| Formula | Symmetry | Case | Functional | Calculated Eg [eV] |
|---|---|---|---|---|
| gahnite (ZnAl₂O₄) | - | +1% [110] uniaxial strain | DD-r2SCANH | 7.43 |
| NbSn₂Se₃S₃ | R3 | - | rev-vdW-DF2 | 0.00 |
| HfZrS₂Se₂ | Cm | - | N12 | 0.67 |
| Sn₇S₂Se₂Te₃ | R3̄m | +1.2% (0001) biaxial strain | DFT (LDA) | 0.00 |
| Ru₃CoPtNi | P4mm | - | DFT (LDA) | 0.00 |
| RhPt₇ | Fm3̄m | using the RhLi₇ cell parameters | GAM | 0.00 |
| Y₂CoNi₄Si₃ | P4̄m2 | at p = 4 GPa | TASK | 0.00 |
| Pb₃CdSSe₃ | Imm2 | ε = +2% along [100], all other strain components zero | hybrid DFT (HSE06) | 1.43 |